Calculated properties

Q: What does r2SCAN+rVV10 give for Rb2Cd2Te2S (C2/m)?
A: The calculated band gap is 2.0 eV.